At the LDA level, Ta$_3$VSe$_{10}$ (Pm, #6) (at 5 gigapascals) shows a DOS within ~0.4 eV of E$_F$ of 0.449 states/eV per atom. According to PBEsol, Co$_2$Pd$_3$Ni$_3$Ge$_8$ (Pm, #6) (-0.8% equibiaxial strain in (100)) has a DOS within ~0.4 eV of E$_F$ of 0.388 states/eV per atom. According to rSCAN, MoFeCu2 (Pmmm) has a DOS within ~0.4 eV of E$_F$ of 0.734 states/eV per atom and a largest local spin magnetic moment μ$_{spin}$ of 2.575 μB. At the WC level, VHf$_2$NbO$_8$ (Cmm2, #35) shows a DOS within ~0.4 eV of E$_F$ of 0.323 states/eV per atom, a spin polarisation near the Fermi level of 98.70 % and a largest local spin magnetic moment μ$_{spin}$ of 1.692 μB. At the r2SCAN+rVV10 level, AuCu$_3$Sn$_4$ (C2, #5) (+0.5% equibiaxial strain in (001)) shows a DOS within ~0.4 eV of E$_F$ of 0.314 states/eV per atom. At the revPBE level, SnTeSe (Cm, #8) shows a DOS within ~0.4 eV of E$_F$ of 0.387 states/eV per atom. According to RPBE, RbRu2O6 (Fd-3m) has a DOS within ~0.4 eV of E$_F$ of 0.740 states/eV per atom. According to r2SCAN, Si$_{11}$C (Pm, #6) (-0.5% equibiaxial strain in (001)) has a DOS within ~0.4 eV of E$_F$ of 0.045 states/eV per atom, an E(ε) − E(0) of 0.740 meV atom⁻¹ and a mean in-plane stress (negative in compression) of -1.260 GPa.